formula  space group  case  functional  remark  result
Ca3Si8P14  P21/c  point defect V_Si, 4e Wyckoff site, (x, y, z) = (0.08, 0.19, 0.46)  r²SCAN with HSE06 band edges  further charges may be stable  full width at half maximum of the emission band at 300 K for electron capture at charge +1 0.28 eV
(130) SrSnGeO5 surface  C2/c  outermost layer 2 O, subsurface O, from the bulk band edges  r²SCAN  -  ionization potential 7.4 eV
ZnSn0.75Si0.25P2  I-42d  random mixed crystal  HSE06  -  band gap to the lowest conduction band at (0.5, 0.5, 0) on the Brillouin zone boundary 2.06 eV
(110) skutterudite PrRu4Sb12 surface  -  outermost layer 2 Sb, subsurface Ru2Sb2  r²SCAN  -  vacuum work function 4.8 eV
Sc8Ru2Ga  Imm2  (100) surface, ending in Sc8Ru2Ga over Sc8Ru2Ga  r²SCAN  -  E_surf 1.4 J m⁻²
Ba3V2O8 (barium orthovanadate)  R-3m  (01-12) surface plane, outermost layer O, subsurface Ba, from the bulk band edges  HSE06  -  ionization potential 6.8 eV
NdOCl (neodymium oxychloride)  P4/nmm  point defect V_Nd, in the growth limit that most favours this defect  r²SCAN with HSE06 band edges  -  formation energy (E_F = E_g/2) 1.88 eV
InGaZnO4 (IGZO)  P2/m  N_O-Sn_In complex, ordered alloy  r²SCAN  -  minimum computed energy of the pair at 3.98 Å relative to the pair at its shortest separation (total charge 0) 0.29 eV; minimum computed energy of the pair at 3.99 Å relative to the pair at its shortest separation (total charge 0) 0.29 eV
(0001) Sr3Ru(CN)3 surface  P63/m  outermost layer Sr3Ru(CN)3, subsurface Sr3Ru(CN)3  r²SCAN  -  outward relaxation of surface Sr atoms relative to the slab center -0.17 angstrom; outward relaxation of surface Ru atoms relative to the slab center -0.02 angstrom; outward relaxation of surface C atoms relative to the slab center 0.07 angstrom; outward relaxation of surface N atoms relative to the slab center 0.14 angstrom
(11-1) CrPSe3S surface  C2/m  outermost layer Se, subsurface Se, P and Cr, from the bulk band edges  HSE06  -  ionization potential 6.2 eV
Bi3InMo2O12  C2/c  point defect Bi_In, in the growth limit that most favours this defect  r²SCAN with HSE06 band edges  further charges may be stable  formation energy (E_F = E_g/2) 0.36 eV
(100) Pt6Si5 surface  P21/m  outermost layer Pt, subsurface Si and Pt  r²SCAN  -  vacuum work function 4.6 eV